crystal & space group & functional & result \\
\hline
NbPd15Zn4 & P4/mmm & r2SCAN meta-GGA & interband ε2 (3 eV) 15; interband ε2 (5 eV) 5.6 \\
Au2Ag3Pd4 & C2/m, #12 & r2SCAN meta-GGA & interband ε2 (3 eV) 11; interband ε2 (5 eV) 4.8 \\
CdHg4Sc3 & R-3m, #166 & r2SCAN meta-GGA & interband ε2 (0.5 eV) 100; interband ε2 (0.75 eV) 48; interband ε2 (1 eV) 30; interband ε2 (1.25 eV) 24; interband ε2 (1.5 eV) 25; interband ε2 (2 eV) 19 \\
Pt2Ba4I & R-3m, #166 & r2SCAN+rVV10 & interband ε2 (3 eV) 3.3; interband ε2 (5 eV) 3.4 \\
Al3IrMg2 & R-3m, #166 & r2SCAN meta-GGA & interband ε2 (3 eV) 14; interband ε2 (5 eV) 7.5 \\
Zn5Sr & P6/mmm, #191 & r2SCAN meta-GGA & interband ε2 (0.5 eV) 91; interband ε2 (0.75 eV) 22; interband ε2 (1 eV) 16; interband ε2 (1.25 eV) 16; interband ε2 (1.5 eV) 22; interband ε2 (2 eV) 24 \\
InZnCo2 & Pmmm, #47 & r2SCAN meta-GGA & interband ε2 (3 eV) 13; interband ε2 (5 eV) 12 \\
InBiSe2 & C2/m, #12 & r2SCAN+rVV10 & interband ε2 (3 eV) 13; interband ε2 (5 eV) 7.2 \\
Ta3C & Pmmn, #59 & r2SCAN meta-GGA & interband ε2 (3 eV) 17; interband ε2 (5 eV) 13 \\
Hf2Zr3Rh2 & C2/m & r2SCAN meta-GGA & interband ε2 (0.5 eV) 79; interband ε2 (0.75 eV) 54; interband ε2 (1 eV) 39; interband ε2 (1.25 eV) 33; interband ε2 (1.5 eV) 28; interband ε2 (2 eV) 22 \\
Cr3W2Si & R-3m, #166 & r2SCAN meta-GGA & interband ε2 (0.5 eV) 105; interband ε2 (0.75 eV) 53; interband ε2 (1 eV) 37; interband ε2 (1.25 eV) 35; interband ε2 (1.5 eV) 31; interband ε2 (2 eV) 27 \\
WTaB2 & Amm2, #38 & r2SCAN meta-GGA & interband ε2 (0.5 eV) 37; interband ε2 (0.75 eV) 39; interband ε2 (1 eV) 37; interband ε2 (1.25 eV) 26; interband ε2 (1.5 eV) 24; interband ε2 (2 eV) 16 \\
Ga4Rh5Ca2 & Fmmm, #69 & r2SCAN meta-GGA & interband ε2 (0.5 eV) 106; interband ε2 (0.75 eV) 52; interband ε2 (1 eV) 38; interband ε2 (1.25 eV) 29; interband ε2 (1.5 eV) 19; interband ε2 (2 eV) 12 \\
ReNbSi & Ima2, #46 & r2SCAN meta-GGA & interband ε2 (0.5 eV) 62; interband ε2 (0.75 eV) 42; interband ε2 (1 eV) 26; interband ε2 (1.25 eV) 24; interband ε2 (1.5 eV) 26; interband ε2 (2 eV) 30 \\
Sn5Ga2La4 & P2/m, #10 & r2SCAN meta-GGA & interband ε2 (0.5 eV) 40; interband ε2 (0.75 eV) 33; interband ε2 (1 eV) 34; interband ε2 (1.25 eV) 33; interband ε2 (1.5 eV) 27; interband ε2 (2 eV) 19 \\
PtNi3O & Pm-3m, #221 & r2SCAN meta-GGA & interband ε2 (0.5 eV) 71; interband ε2 (0.75 eV) 43; interband ε2 (1 eV) 34; interband ε2 (1.25 eV) 32; interband ε2 (1.5 eV) 29; interband ε2 (2 eV) 19 \\